DFT results

formula; space group; method; bulk modulus B_0 [GPa]
triclinic PbScF7; P-1; r²SCAN; 31
orthorhombic MgVSiO4; Imma; r²SCAN; 198
CsCr2OsO6; P6322; r2SCAN+U; 58
LaMnCuGe2; I-4m2; r²SCAN; 91